We ran optB88-vdW on VRu3 in Pm-3m and found that its electronic DOS in a window of about ±0.2 eV centered on the Fermi energy is 1.214 states/eV per atom and its average Fermi velocity is 4.335 10⁵ m/s.